compound & space group & system & method & remark & result \\
\hline
α-cristobalite SiO2(101) with 4.9 single silanols per nm² & - & Sb atom (in C6H18ClGaSbSi2; bonded to Ga and 2 Si) of the adsorbed product of the step O-GaCl2* + Sb(SiMe3)3 → O-GaCl(Sb(SiMe3)2)* + SiMe3Cl (earlier: GaCl3 monomer binds at O-H and loses Cl as HCl), coverage 0.61 per nm² & r2SCAN ΔSCF on r2SCAN+rVV10 geometries & not checked against measurements; the product may have lower forms; less sure, as electrons probably drifted into a level that the hole pulls down & core-level Sb 3d5/2 binding-energy shift (relative to Sb bonded to 3 Si in gaseous Sb(SiMe3)3) 0.41 eV; final-state (screening) part of the Sb 3d5/2 shift (relative to Sb bonded to 3 Si in gaseous Sb(SiMe3)3) -0.61 eV \\
Si & Fd$\bar{3}$m & chromium replacing silicon at the Shockley partial of 30° character, Burgers vector 1/6⟨112⟩, line along ⟨110⟩, glide plane (111), core structure: glide set, with its core atoms paired along the line, one defect per 15.4 Å of line & r2SCAN & not checked against measurements & charge transition level ε(0/-1) at the dislocation core, relative to the bulk VBM 0.34 eV; charge transition level ε(0/-1) in the bulk, relative to the VBM 0.77 eV \\
clean rutile GeO$_2$(110) slab & - & ordered monolayer of the sulfonic acid C8H18O3S (R-SO3H → RSO3* + H*, R = octyl, H* on a surface anion) & r2SCAN+rVV10 on rev-vdW-DF2 geometries & not checked against measurements; sensitive to the slab's thickness; a small difference, which magnifies errors; at one density or more, not every molecule is bonded to the surface & differential reaction energy per molecule from 3.74 to 4.20 molecules/nm² (negative = favorable) -1.4 eV \\
Ru(0001), with a quarter layer of O in hcp hollows (2×2) & - & band of the symmetric N-C stretch of CH3 bonded to N (4 modes per cell) at the reacting site after the step Hf(NMe2)4 → Hf(NMe2)3* + NMe2*, 1.0 nm² cell & r2SCAN+rVV10 & not checked against measurements; the product may have lower forms & infrared intensity per cell for polarization perpendicular to the surface 54 km/mol \\
In-Ga-Zn oxide (amorphous, 5:1:6 metal atomic ratio) & - & Zn atom (bonded to 4 O at 1.93 to 2.02 Å), no defects, quench #7 & HSE06 on r2SCAN geometries & such values missed their lab check; a learned potential made the glass & C_Q(⁶⁷Zn) 26.0 MHz \\
AlN & P6$_3$mc & Sc replacing Al at a mixed edge–screw threading dislocation with an a+c Burgers vector, b = 1/3⟨11-23⟩, line direction [0001], slip plane (1$\bar{1}$00), lowest-energy core found, one defect every 10.0 Å along the line & HSE06 on r2SCAN geometries & the same calculation in r2SCAN missed its lab check in Si; may not be converged with the cell's size & defect–dislocation interaction energy at defect charge q = 0, with attraction counted as positive 1.46 eV \\
InSb (F-43m) with O on 3.12% of the Sb sites (4.5×10²⁰ cm⁻³) & - & periodic array of neutral dopants, at the undoped r2SCAN+rVV10 lattice, no spin-orbit coupling & r2SCAN & not checked against measurements; its carriers are neither clearly free nor bound; the conduction band edge is ill-defined & shift with doping of the lowest-lying state of the split conduction band minimum (CBM) -0.788 eV; spectral weight of the lowest level formed by splitting of the conduction band edge E$_c$ 47 %; dopant-induced shift of the second-lowest CBM sublevel 0.424 eV; Bloch spectral weight of the next-to-lowest level of the split CB edge 40 %; ΔE on doping (3rd-lowest sublevel of the split CB edge) 1.363 eV; spectral weight of the third-lowest level into which the conduction band edge splits 8 % \\
bare RuAl(110) & - & ordered monolayer of the sulfonic acid C4H10O3S (R-SO3H → RSO3* + ½ H2, R = butyl), 3.19 molecules per nm², 2 per cell & r2SCAN+rVV10 on rev-vdW-DF2 geometries & not checked against measurements; r2SCAN+rVV10's magnetism here may be an artefact & grafting energy per molecule from the vapour onto the ungrafted surface (favourable when negative) -2.06 eV; bare-surface work function Φ$_0$ 4.81 eV \\
In-Ga-Zn oxide (amorphous, 2:3:1 metal atomic ratio) & - & Ga atom (bonded to 4 O; 3.89 Å from the defect) at an O vacancy (charge +2; the missing O was bonded to 1 In, 1 Ga and 1 Zn; nearest metals Zn at 1.7 Å, Ga at 1.9 Å, In at 2.3 Å, Ga at 3.5 Å and Ga at 3.8 Å) & LAK on r2SCAN geometries & such values missed their lab check; a learned potential made the glass & ⁷¹Ga quadrupolar coupling constant C_Q 15.5 MHz \\
otherwise H-terminated 4H-SiC(0001) with bilayer steps & - & reaction H(g) + SiH2Cl* → SiH2* + HCl(g) (abstraction by a radical) at a surface C atom at a step's edge, C-H at a neighbouring site, 2.62 nm² periodic surface cell & ωB97M-V//r2SCAN+rVV10 with a CCSD(T) cluster correction & not checked against measurements & adsorption energy prior to reaction, negative for binding -0.16 eV; net reaction energy including product desorption, from separated reactants to separated products 0.05 eV; energy of the adsorbed products relative to the separated reactants, before desorption -0.01 eV; E$_{des}$ (product) 0.07 eV \\
bare (111)-oriented copper surface & - & C atom (bonded to H, 2 C and In; one of 3 alike) of intact adsorbed InCp, coverage = 1.14/nm2 & RPBE ΔSCF on r2SCAN+rVV10 geometries & its lab check passed, but had no case like this; a charge-transfer final state, so the main line may lie higher & BE(C 1s) relative to the Fermi edge with single-line experimental calibration 284.50 eV \\
oxygen interstitial near the heterointerface of an amorphous Al$_2$O$_3$ film on amorphous In$_3$GaZn$_2$O$_8$ & - & 1.4 Å into amorphous Al$_2$O$_3$ from interface 2, bonded to 1 Al + 2 O at charge +2 and to 3 Al + 1 In at charge -2 & TASK & one site in one model; the same calculation in HSE06 missed its lab check & effective correlation energy U_eff at charge state +1 0.50 eV; effective correlation energy U_eff at charge state 0 1.52 eV \\
a-InZnO (In:Zn = 5:1) & - & In atom (bonded to 6 O; to 7 O without the defect; 3.42 Å from the defect) at an O vacancy holding one H (charge +1; as H on metal; the missing O was bonded to 3 In and 1 Zn; nearest metals In at 1.8 Å, In at 2.0 Å, Zn at 2.2 Å, In at 2.4 Å and In at 3.4 Å) & LAK on r2SCAN geometries & such values missed their lab check, which had only other elements; a learned potential made the glass; includes a lasting rearrangement of the glass & indium-115 quadrupolar coupling C_Q -142 MHz \\
monoclinic ZrO2 & P21/c & Ni on Zr's site, charge -2, spin 1, about C1 symmetry, nucleus: O with 3 Zr at 2.10 to 2.22 Å and 1 Ni at 2.27 Å, 2.27 Å from the atom with the most spin & HSE06 & - & ¹⁷O A-tensor eigenvalue of smallest magnitude -7.71 MHz; intermediate-magnitude principal value of the ¹⁷O hyperfine tensor -7.77 MHz; principal component of A(¹⁷O) with the largest absolute value -16.6 MHz; core contribution to the ¹⁷O Fermi contact term 1.72 MHz \\
amorphous MgAl$_2$O$_4$ network & - & one He atom & PBE0-D3(BJ) on r2SCAN+rVV10 geometries & not checked against measurements; a learned potential made the glass & activation energy for permeation, from the gas phase to the top of the easiest path through the glass (median of 5 cells) 1.49 eV; migration barrier from the lowest-energy site to the highest saddle point on the most favorable path through the glass, median across 5 simulation cells 1.23 eV \\
AlRh & Pm$\bar{3}$m & Cu-on-Al substitution & r2SCAN & not checked against measurements & Cu impurity formation energy, referenced to bulk Cu and bulk Al 1.45 eV \\